Computed values

formula  space group  method  remark  ΔE_mix vs. P4/mmm Nb2WZn and P4/mmm Ta2WZn [meV per atom]
ZnWNbTa  I4/mmm  WC  doubtful: it includes the strain energy of another functional's geometry  0.116